Calculated properties

PbSi$_{4}$C$_{5}$ (P3m1) | r²SCAN | ρ 5.367 g/cm^3 | mean NN distance 1.904 Å | a-axis lattice constant 3.196 Å | c lattice constant 13.27 Å | average distance from the Pb site to its 4 nearest neighbors 2.173 Å
BeRu$_{3}$Ti$_{4}$ (Im-3m) | GGA-PBEsol | ρ 7.555 g/cm^3 | mean NN distance 2.620 Å | a-axis lattice constant 6.050 Å | average distance between Be and its 8 nearest neighbours 2.620 Å | average distance between Ru and its 8 nearest neighbours 2.620 Å
antiperovskite Ni$_{3}$ZnC, under biaxial strain of -0.8% in the (001) plane | r²SCAN | ρ 8.182 g/cm^3 | mean NN distance 2.009 Å | distance from zinc to the closest atom in its first coordination shell 2.618 Å | longest Zn–X distance (X = first-shell neighbor) 2.636 Å | strain component in the direction normal to (001) 0.573 %
MgRuPd$_{2}$ (P4/mmm) | r²SCAN | ρ 9.473 g/cm^3 | mean NN distance 2.753 Å | a-axis lattice constant 3.910 Å | c lattice constant 3.878 Å | average distance from the Ru site to its 12 nearest neighbors 2.757 Å